DFT results

Compound  System  Theory  Remark  Fermi level position above the Si$_{0.5}$Ge$_{0.5}$ VBM where the stable charge state changes between +1 and 0 [eV]  Fermi level position above the Si$_{0.5}$Ge$_{0.5}$ VBM where the stable charge state changes between -3 and -4 [eV]
vacant Ge site near the interface between a SiO$_2$ layer and the underlying Si$_{0.5}$Ge$_{0.5}$(001) held at the in-plane lattice constant of Si  9.1 Å deep in Si$_{0.5}$Ge$_{0.5}$ from interface 2, site coordinated by 2 Ge and 2 Si  r2SCAN meta-GGA  one site in one model; one charge is only metastable; the same calculation in HSE06 missed its lab check  -0.44  1.05